* interstitial O near the a-Al2O3/a-InGa3Zn2O8 interface, 1.9 Å into the amorphous InGa3Zn2O8 from interface 1, bonded to 2 Ga + 1 Zn at charge +1, bonded to 1 Ga + 1 In + 1 Zn at charge -2: TASK (remark: one site in one model; shallow levels aren't counted; includes a wider rearrangement of the stack; the defect moves or rebonds away from this site) equilibrium trap charge state with EF at Ev of a-InGa3Zn2O8 1 e, most stable charge state when EF lies at the CBM of a-InGa3Zn2O8 -2 e
* nitrogen substituting for oxygen together with added hydrogen near the amorphous HfO2/amorphous InGa3Zn2O8 interface, z = 0.6 Å into amorphous InGa3Zn2O8, with z = 0 at interface 1: r²SCAN (remark: one site in one model; shallow levels aren't counted; the passivant doesn't stay bonded at the defect; includes a wider rearrangement of the stack; a more oxidized form may be more stable) equilibrium trap charge state with EF at Ev of a-InGa3Zn2O8 6 e, most stable charge state when EF lies at the CBM of a-InGa3Zn2O8 0.00 e